{"formula": "a-HfO2 (6.7 OH/nm²)", "case": "surface O atom (bonded to H and Hf, and to Hf of the adsorbate; 1.5 Å below the adsorbate-free surface's top heavy atom) beside the adsorbed product of the step O-H* + HfCl4 → O-HfCl3* + HCl, 0.84 nm⁻² coverage", "xc": "HSE06 ΔSCF on r²SCAN+rVV10 geometries", "remark": "its lab check passed, but had no case like this; one small patch, and a learned potential made the glass; the product may have lower forms", "O 1s XPS peak position on a binding-energy scale zeroed at the adsorbate-free surface's vacuum level and calibrated with one measured line [eV]": 536.68, "binding energy offset of the oxygen 1s photoemission peak from the substrate's own peak [eV]": 2.33}
{"formula": "α-cristobalite SiO2(101) slab with single (Q3) silanols at a coverage of 4.9 nm⁻²", "case": "O atom (bonded to V; accepting an H bond from O) of intact adsorbed VOCl3, 0.61 nm⁻² coverage", "xc": "r²SCAN ΔSCF on r²SCAN+rVV10 geometries", "remark": "its lab check passed, but had no case like this", "O 1s XPS peak position on a binding-energy scale zeroed at the adsorbate-free surface's vacuum level and calibrated with one measured line [eV]": 537.57, "binding energy offset of the oxygen 1s photoemission peak from the substrate's own peak [eV]": -0.40, "ΔBE_initial(O 1s) vs. substrate peak [eV]": 1.18, "final-state (screening) contribution to the O 1s binding energy shift from the substrate line [eV]": -1.58}
{"formula": "(0001)-oriented α-Al2O3 with its surface hydroxylated to 15.3 bridging OH per nm²", "case": "surface O atom (bonded to 2 Al, and to Hf of the adsorbate; accepting an H bond from O; 0.1 Å above the adsorbate-free surface's top heavy atom; one of 2 alike) beside the adsorbed product of the step O-H* + O-Hf(OH)3* → (O)2Hf(OH)2* + H2O (earlier: HfCl4 binds at O-H and loses Cl as HCl, then H2O replaces the grafted group's Cl with OH, releasing HCl (three times)), 0.73 nm⁻² coverage", "xc": "PBEsol ΔSCF on r²SCAN+rVV10 geometries", "remark": "its lab check passed, but had no case like this; the product may have lower forms", "O 1s XPS peak position on a binding-energy scale zeroed at the adsorbate-free surface's vacuum level and calibrated with one measured line [eV]": 534.17, "binding energy offset of the oxygen 1s photoemission peak from the substrate's own peak [eV]": -0.17}